DFT results

With PBEsol+SOC, we obtain for Mn₃ZnO₄ [P4̄3m] (remark: not the ground state) a DOS within ~0.4 eV of E_F of 0.206 states/eV per atom, a largest atomic spin magnetic moment of 4.370 μ_B and a maximum on-site orbital magnetic moment (absolute value) of 0.002 μ_B.
With PBEsol, we obtain for Ta₄GeP₃ [C2] a DOS within ~0.4 eV of E_F of 0.466 states/eV per atom, a modulus of rigidity (Hill average) of 112.0 GPa, a Young's modulus (Voigt–Reuss–Hill average) of 284.5 GPa, a maximum zone-centre phonon frequency ω_max of the modelled cell of 410.5 cm⁻¹, a Voigt-Reuss-Hill Poisson ratio ν_VRH of 0.271 and a longitudinal wave speed c_L in a polycrystal of 5.536 km/s.
Calculations on CoMn [P4/mmm] with r2SCAN yield a DOS within ~0.4 eV of E_F of 1.004 states/eV per atom, a spin polarisation in the vicinity of the Fermi level of -68.19 % and a largest atomic spin magnetic moment of 3.678 μ_B.
With optB86b-vdW, we obtain for MgRhN [P4/mmm] a DOS within ~0.4 eV of E_F of 0.572 states/eV per atom.
Calculations on HfTaPt10 [C2/m] with r2SCAN yield a DOS within ~0.4 eV of E_F of 0.700 states/eV per atom.
Calculations on VMo2AlC2 [P63/mmc] with r2SCAN-L yield a DOS within ~0.4 eV of E_F of 0.652 states/eV per atom.
With optB86b-vdW, we obtain for Rh₂Co₄AlGa₅ [I4/mmm] a DOS within ~0.4 eV of E_F of 0.477 states/eV per atom, a spin polarisation in the vicinity of the Fermi level of 10.21 % and a largest atomic spin magnetic moment of 0.249 μ_B.
With HSE06, we obtain for Mg6NbV2Pb3 [C2/m] (on the lattice of Mg6Ti2NbPb3) a DOS within ~0.4 eV of E_F of 0.231 states/eV per atom, a spin polarisation in the vicinity of the Fermi level of -23.57 % and a largest atomic spin magnetic moment of 2.800 μ_B.
Calculations on VTa₄NbC₆ [P3m1] with rSCAN yield a DOS within ~0.4 eV of E_F of 0.352 states/eV per atom.
Calculations on SrCoIn₂ [Cmcm] with r2SCAN yield a DOS within ~0.4 eV of E_F of 0.871 states/eV per atom and a maximum zone-centre phonon frequency ω_max of the modelled cell of 181.4 cm⁻¹.
With r2SCAN, we obtain for Y4Cu2LiAgC2 [I4/mmm] a DOS within ~0.4 eV of E_F of 0.676 states/eV per atom, a maximum zone-centre phonon frequency ω_max of the modelled cell of 687.5 cm⁻¹ and a mixing energy relative to Y₂CuAgC and Y₂CuLiC in the P4/mmm structure of -5.523 meV/atom.
With PBEsol, we obtain for Ba₂Ga₃Si [P6/mmm] (-3% biaxial strain in the (11-20) plane, other dimensions held) a DOS within ~0.4 eV of E_F of 0.524 states/eV per atom, an elastic strain energy of 18.28 meV/atom and a mean in-plane stress σ_∥ (positive = tensile) of -3.951 GPa.